Simulation summary

Q: What does DFT (r2SCAN) give for IrPt2Ge4 (space group C2/m)?
A: The occupation n_5d per Ir atom is 8.1, the Ir 5d-band center vs. E_F (occupied states) is -3.21 eV, the occupation n_5d per Pt atom is 8.9, the Pt 5d-band center vs. E_F (occupied states) is -4.09 eV, the occupation n_4s per Ge atom is 1.5 and the Ge 4s-band center vs. E_F (occupied states) is -8.90 eV.

Task: estimate the r²SCAN+rVV10 result for technetium tetrabromide (space group Pbca).
Answer: electron effective mass 11.00 m_0